Within PET-OMat-S+D3(BJ) (machine-learned potential), Mo2 S2 Se1 Te1 (#160) (2 + 2 superlattice) is found to have a formation enthalpy of -0.71 eV per atom.
Al1 Ga2 In1 O6 (#8) (1 + 1 superlattice) was studied in DFT (PBEsol), where its formation enthalpy equals -2.14 eV per atom.